{"formula": "WSi2/In2AsP(110) interface", "xc": "r²SCAN with HSE06 band edges", "remark": "this method failed a lab check: a barrier's change between two contacts on one III–V crystal; this method failed a lab check: a barrier's change between two nitrides or other such compounds on Si or Ge", "n-type Schottky barrier height [eV]": -0.286, "p-type Schottky barrier height [eV]": 1.04}
{"formula": "Pnnm Pd2B(010) on F-43m GaSb(110)", "xc": "r²SCAN+rVV10 with HSE06 band edges", "remark": "this method failed a lab check: a barrier's change between two metals on one substrate", "n-type Schottky barrier height [eV]": 0.622, "p-type Schottky barrier height [eV]": -0.00781}
{"formula": "Ag(111) deposited on baddeleyite-type HfO2(001)", "xc": "r²SCAN+rVV10 with HSE06 band edges", "n-type Schottky barrier height [eV]": 1.62}
{"formula": "Fm-3m Au(100) on R-3m SrCN2(01-12), fit 2", "xc": "r²SCAN+rVV10 with HSE06 band edges", "remark": "this method failed a lab check: a barrier's change between two metals on one substrate", "n-type Schottky barrier height [eV]": 3.05, "p-type Schottky barrier height [eV]": 1.35}
{"formula": "amorphous Al0.5Y0.5O1.29N0.14 on 4H-SiC", "xc": "r²SCAN with hybrid band edges", "remark": "a learned potential made the glass; this method failed a lab check: barrier for electrons", "conduction band offset (barrier for electrons) [eV]": 0.550}
{"formula": "Fd-3m YRh2(110) on P21/c Ba2TiO4(10-1)", "xc": "r²SCAN+rVV10 with HSE06 band edges", "remark": "this method failed a lab check: a barrier's change between two metals on one substrate", "n-type Schottky barrier height [eV]": 1.88, "p-type Schottky barrier height [eV]": 3.88}
{"formula": "Fm-3m Th(111) on I-42d MgGeAs2(100)", "xc": "r²SCAN+rVV10 with HSE06 band edges", "remark": "this method failed a lab check: a barrier's change between two metals on one substrate", "n-type Schottky barrier height [eV]": 0.615, "p-type Schottky barrier height [eV]": 0.898}
{"formula": "monolayer MoTe2 on a Sn(101) electrode", "xc": "r²SCAN+rVV10 with HSE06 band edges", "remark": "this method failed a lab check: a barrier's change between two contacts, against spectra", "n-type Schottky barrier height [eV]": 0.517, "p-type Schottky barrier height [eV]": 0.859}